hexagonal tellurium(VI) oxide (space group P6_322), 600 K / r²SCAN / median group velocity of heat-carrying phonons along the direction of lowest thermal conductivity: 2.8 km s⁻¹ / median τ of heat-carrying phonons along the direction of lowest κ: 18 ps
orthorhombic FeMnSiO4 (space group Pnma), 300 K / r2SCAN+U / median group velocity of heat-carrying phonons along the direction of lowest thermal conductivity: 2.8 km s⁻¹ / median τ of heat-carrying phonons along the direction of lowest κ: 7.1 ps
monoclinic CdPb2O2Cl2 (space group C2/m), 300 K / r2SCAN+rVV10 / median velocity of phonons carrying heat along the best-conducting direction: 1.3 km s⁻¹ / median phonon lifetime (heat-carrying modes, κ_max direction): 9.7 ps
tetragonal FeCaAsF (space group P4/nmm), 600 K / r²SCAN / median group velocity of heat-carrying phonons along the direction of lowest thermal conductivity: 2.0 km s⁻¹ / median τ of heat-carrying phonons along the direction of lowest κ: 9.1 ps